Computed values

Q: What does PBE give for the (010) surface of Hf2Nb3 (Fmmm) (4.9 Å film)?
A: The electronic DOS in a window of about ±0.2 eV centered on the Fermi energy is 1.493 states/eV per atom.

Q: What does PET-MAD-S 1.6 (machine-learned potential) give for Ge1 Hf1 Si1 Zr1 (Pmn2$_{1}$)?
A: The frequency of the lowest Γ-point optical mode (negative values denote imaginary frequencies) is 103.0 cm^-1.

Q: What does PET-MAD-S 1.6 (machine-learned potential) give for an arsenic dopant on a selenium site (site 2 of 3) in S1 Se3 Ti2 (P3m1) (site fraction 1/12) (remark: doubtful: it includes the strain energy of another functional's geometry)?
A: The ΔE$_{sub}$ is 1.65 eV.

Q: What does PBE+D3 give for a 2H-ZnS(10$\bar{1}$0) slab (thickness t = 9.8 Å)?
A: The IP is 5.92 eV.
Experimentally, ZnS (phase not stated) has an ionisation energy of 7.6 eV.